Computed values

## Zn<sub>4</sub>Mg<sub>3</sub>Te<sub>7</sub> in R3m, No. 160
DFT (PBEsol) results
remark: without LO-TO splitting
highest optical phonon frequency at Γ: 292 1/cm

## MoSnSe<sub>4</sub> in Cm, No. 8
DFT (LDA) results
remark: without LO-TO splitting
highest optical phonon frequency at Γ: 273 1/cm

## ZrCaGeO<sub>5</sub> in C2/c, No. 15, +1.6% biaxial strain in the (001) plane, other dimensions held
DFT (PBEsol) results
remark: without LO-TO splitting
highest optical phonon frequency at Γ: 823 1/cm

## LuBaO<sub>6</sub>Br in P312, No. 149, on the lattice of BaLuO6I
DFT (PBEsol) results
remark: without LO-TO splitting
highest optical phonon frequency at Γ: 588 1/cm

## Ni2CuIn in P4/mmm
DFT (LDA) results
remark: without LO-TO splitting
highest optical phonon frequency at Γ: 259 1/cm

## MoRu3 in P63/mmc
MACE-MPA-0 (machine-learned potential) results
remark: without LO-TO splitting
highest optical phonon frequency at Γ: 180 1/cm

## Pb3ZnSTe3 in R3m, on the lattice of Hg3ZnSTe3
DFT (r2SCAN) results
remark: without LO-TO splitting
highest optical phonon frequency at Γ: 361 1/cm

## InTi<sub>3</sub> in I4/mmm, No. 139, +1% uniaxial strain along [001]
hybrid DFT (HSE06) results
remark: without LO-TO splitting
highest optical phonon frequency at Γ: 285 1/cm

## HfNa<sub>2</sub>As<sub>2</sub> in P-3m1, No. 164
PET-OMat-S (machine-learned potential) results
remark: without LO-TO splitting
highest optical phonon frequency at Γ: 208 1/cm

## YSbO<sub>4</sub> in Cmmm, No. 65
PET-OMAD-S (machine-learned potential) results
remark: without LO-TO splitting
highest optical phonon frequency at Γ: 725 1/cm

## CuRhZr<sub>4</sub> in Cmmm, No. 65, on the lattice of Ti4RhCu
MACE-MPA-0 (machine-learned potential) results
remark: without LO-TO splitting
highest optical phonon frequency at Γ: 286 1/cm

## Mg2Rh4GaSi in P4/mmm
DFT (PBEsol) results
remark: without LO-TO splitting
highest optical phonon frequency at Γ: 375 1/cm

## Sc3Se2S in Immm, -1% uniaxial strain along [001]
hybrid DFT (HSE06) results
remark: without LO-TO splitting
highest optical phonon frequency at Γ: 383 1/cm

## CuNiIn<sub>2</sub> in P4/mmm, No. 123
DFT (PBEsol) results
remark: without LO-TO splitting
highest optical phonon frequency at Γ: 172 1/cm

## BNbO4 in I-4
DFT (PBEsol) results
remark: without LO-TO splitting
highest optical phonon frequency at Γ: 1116 1/cm

## HSF in P2<sub>1</sub>2<sub>1</sub>2<sub>1</sub>, No. 19
r2SCAN+D3(BJ) results
remark: doubtful: it relaxed to a cell whose proportions differ from the given one's by over 8%; without LO-TO splitting
highest optical phonon frequency at Γ: 2677 1/cm

## Pt<sub>8</sub>La<sub>2</sub>SrBa in Immm, No. 71, on the lattice of BaSrLa2Au8
DFT (r2SCAN) results
remark: without LO-TO splitting
highest optical phonon frequency at Γ: 126 1/cm

## Zn<sub>2</sub>Hg<sub>2</sub>MgS<sub>5</sub> in R3m, No. 160
PET-MAD-S 1.6 (machine-learned potential) results
remark: without LO-TO splitting
highest optical phonon frequency at Γ: 378 1/cm

## ZnMn<sub>2</sub>Sc<sub>3</sub> in P4/mmm, No. 123
DFT (PBEsol) results
remark: without LO-TO splitting
highest optical phonon frequency at Γ: 241 1/cm

## barium hexafluorostannate in Fm-3m, +0.8% isotropic strain within the (001) plane
hybrid DFT (HSE06) results
remark: without LO-TO splitting
highest optical phonon frequency at Γ: 597 1/cm

## Bi<sub>3</sub>GaHf<sub>2</sub> in P-4m2, No. 115, -4.5% biaxial strain in the (001) plane, other dimensions held
DFT (r2SCAN) results
remark: without LO-TO splitting
highest optical phonon frequency at Γ: 213 1/cm

## WC-type NbN in P-6m2, -2% uniaxial strain along [11-20]
hybrid DFT (HSE06) results
remark: without LO-TO splitting
highest optical phonon frequency at Γ: 571 1/cm

## Be2HgZnS4 in P3m1
DFT (PBEsol) results
remark: without LO-TO splitting
highest optical phonon frequency at Γ: 609 1/cm

## SnNa<sub>2</sub>TeO<sub>6</sub> in R3, No. 146, +2% uniaxial strain along [0001]
DFT (PBEsol) results
remark: without LO-TO splitting
highest optical phonon frequency at Γ: 648 1/cm